DFT results

When a Cl atom (bonded to Ta; Cl-Ta 2.35 Å) of intact adsorbed TaCl5 on bare NiSi(010), in the setting Pnma, whose b is the shortest axis (coverage 0.89 per nm²) is calculated with r²SCAN on r²SCAN+rVV10 geometries (remark: the thin slab distorts; the surface is metastable, as it has a lower form; at best metastable, as a reacted form is lower), the Bader charge of Cl (ground state) is -0.52 e.